Calculated properties

With PBE+D3(BJ), we obtain for AuScI4 (C2/m, #12) (remark: doubtful) an electron effective mass of 0.76 m_e.

Calculations on elpasolite Cs2NaInCl6 with GGA-PBEsol yield an electron effective mass of 0.42 m_e.

With PW91, we obtain for InGa2N3 (Cm) an electron effective mass of 0.07 m_e.

With r²SCAN, we obtain for CuBiCl4 (R-3m, #166) an electron effective mass of 0.95 m_e.

With r²SCAN, we obtain for LiNbO2 (P63/mmc) (+2% biaxial strain in the (0001) plane) an electron effective mass of 1.52 m_e.

With GGA-PBEsol, we obtain for Al4PSb3 (Pmm2, #25) ((001) biaxial strain, ε = -1%) an electron effective mass of 0.21 m_e.

With GGA-PBE, we obtain for NaGe3P3 (Pmc2_1, #26) an electron effective mass of 0.42 m_e.

With rev-vdW-DF2, we obtain for Ga4Se3S (P3m1, #156) an electron effective mass of 0.12 m_e.